Computed values

1. Sr3Zn in Pnma, orthorhombic: DFT-r2SCAN electric field gradient (EFG) V_zz at zinc nuclei 2.46 ×10²¹ V/m², Zn quadrupolar asymmetry parameter η_Q 1, Zn NQCC (absolute value) 7.25 MHz, frequency of the uppermost Zn NQR line 1.92 MHz
2. Fe3Au2 in I4/mmm, tetragonal: DFT-r2SCAN electric field gradient (EFG) V_zz at gold nuclei -5.34 ×10²¹ V/m², Au quadrupolar asymmetry parameter η_Q 0.11, Au NQCC (absolute value) 70.6 MHz, frequency of the uppermost Au NQR line 35.4 MHz